formula, symmetry, system, functional, remark, result, experiment
tetragonal Sr4CaCdN2Bi2, P4/mmm, -, r²SCAN, -, shear modulus (Hill average) 40.18 GPa; Young's modulus (Hill average) 96.08 GPa; elastic constant C11 102.4 GPa; elastic constant C12 17.03 GPa; elastic constant C13 31.27 GPa; elastic constant C33 112.1 GPa, -
trigonal Ti5TaAl2C4, P-3m1, "neutral tantalum-site vacancy (VTa), 48-atom supercell", PBEsol+DMFT, -, largest lasting moment of a d shell in the paramagnet 0.064 μB; largest instantaneous moment of a d shell 1.530 μB, -
Sc3In2Al, P4/mmm, "neutral Al vacancy, 24-atom cell, from the pure elements", GGA-PBEsol, -, formation energy 2.19 eV, -
rhombohedral Mg3CdZn2S6, R3m, "neutral zinc-site vacancy (VZn) (site 2 of 2), relative to the pure elements, supercell of 48 atoms", HSE, doubtful: it includes the strain energy of another functional's geometry, formation energy 4.89 eV, -
rutile ruthenium dioxide(100) surface, -, 11.2 Å thick film, GGA-PBEsol, -, work function 5.69 eV, RuO2 (P42/mnm): work function 4.9 eV
rhombohedral CsClF6(11-20) surface, R-3m, 8.6 Å thick film, GGA-PBEsol, -, ionization potential 7.69 eV, -
monoclinic PdAuSn6Sb2(100) surface, C2, 17.4 Å thick film, HSE, -, density of states within about 0.2 eV of the Fermi level 0.333 states/eV per atom, -
monoclinic Ba4SnSi2Ge9, Cm, -, PET-MAD-S 1.6 (machine-learned potential), -, shear modulus (Hill average) 24.55 GPa; Young's modulus (Hill average) 59.72 GPa; highest zone-centre vibration of the computed cell 299.2 cm⁻¹; energy of mixing from Ba4Sn3Ge9 and Ba4Si3Ge9 in the Cm structure -2.413 meV/atom; Poisson's ratio (Hill average) 0.216; longitudinal speed of sound in a polycrystal 3.491 km/s, -
V2W3N5, P-6m2, "neutral V-on-W antisite (site 2 of 2), 40-atom cell", OFR2, -, density of states within about 0.4 eV of the Fermi level 0.421 states/eV per atom, -
rock-salt neptunium monotelluride(110) surface, -, 12.9 Å thick film, DFT-LDA, doubtful, magnetic moment 2.24 μB/atom, -
triclinic NiSe2V2O10, P-1, "neutral oxygen-site vacancy (v_O) (site 5 of 5), 30-atom supercell", GGA-PBEsol, -, net spin moment of the cell 4 μB; largest spin moment on one atom 1.395 μB, -
tetragonal Cs2GeI4, I4/mmm, -, DFT-LDA, -, electron effective mass 0.16 m_e, -
trigonal Ti3Nb2W2N7, P3m1, "lead substitutional on tungsten (PbW) (site 2 of 2), doped with 25% lead", HISS, -, density of states within about 0.4 eV of the Fermi level 0.267 states/eV per atom, -
cubic CoPtSi(110) surface, F-43m, 3.9 Å thick film, PBEsol+SOC, -, surface energy 2.16 J/m2, -
monoclinic SnHfSe3, P21/m, "atomically thin sheet, 2-layer slab", optB88-vdW, -, ionization potential 5.26 eV, -
monoclinic InGaBP3, Cm, -, GGA-PBEsol, -, lowest optical phonon at the zone centre (negative if imaginary) 75.42 cm⁻¹, -
RbHg2F5, Immm, "neutral Rb vacancy, 32-atom cell", r2SCAN+D3(BJ)-ATM, -, net spin moment of the cell 1 μB; largest spin moment on one atom 0.129 μB, -
monoclinic CsIBr, Cm, -, PET-OMAD-S (machine-learned potential), -, shear modulus (Hill average) 3.07 GPa; Young's modulus (Hill average) 8.22 GPa; highest zone-centre vibration of the computed cell 187.0 cm⁻¹; energy of mixing from CsBr2 and CsI2 in the C2/m structure -4.909 meV/atom; Poisson's ratio (Hill average) 0.340; longitudinal speed of sound in a polycrystal 1.821 km/s, -
triclinic LiLuSeS, P1, -, GGA-PBEsol, -, formation energy -1.77 eV/atom, -
tetragonal Ca5Zn4Ga, P4/mmm, -, DFT-LDA, doubtful: it includes the strain energy of another functional's geometry, formation energy -0.26 eV/atom, -
rhombohedral La6Al7, R-3m, -, HSE, doubtful: it includes the strain energy of another functional's geometry, formation energy -0.44 eV/atom, -
cubic ScNiSn, F-43m, "gold substitutional on nickel (AuNi), substituted fraction x = 1/8", SG4, -, density of states within about 0.4 eV of the Fermi level 0.851 states/eV per atom, -
tetragonal WFeCo2, P4/mmm, -, HSE, -, density of states within about 0.4 eV of the Fermi level 0.288 states/eV per atom, -
Y3Sc2InN6, C2/m, -, GGA-PBEsol, -, computed smallest direct gap 0.643 eV, -
trigonal SrCoO6At(11-20) surface, P312, 5.2 Å thick film, HISS+SOC, -, computed band gap 3.15 eV, -
rhombohedral NaNdSe2(11-20) surface, R-3m, 4.2 Å thick film, PBEsol+SOC, -, surface energy 0.62 J/m2, -
Au3In5Sn, Imm2, -, GGA-PBEsol, -, formation energy -0.24 eV/atom, -
orthorhombic CuBi, Pmma, "atomically thin sheet, 2-layer slab", HSE06+D3(BJ), doubtful, density of states within about 0.2 eV of the Fermi level 0.215 states/eV per atom, -
rhombohedral V3RuNi3Si5, R3m, -, r²SCAN, -, density of states within about 0.4 eV of the Fermi level 0.442 states/eV per atom; spin polarisation near the Fermi level 8.18 %; largest spin moment on one atom 0.946 μB, -
orthorhombic La2Ni3Au4, Fmmm, -, GGA-PBEsol, -, formation energy -0.50 eV/atom, -
monoclinic Zn2GeSi2O8, C2/m, -, SevenNet-l3i5 (machine-learned potential), -, volume 11.5 Å³/atom, -
monoclinic InGeTe3(010) surface, P21/m, 4.2 Å thick film, WC, -, work function 5.03 eV, -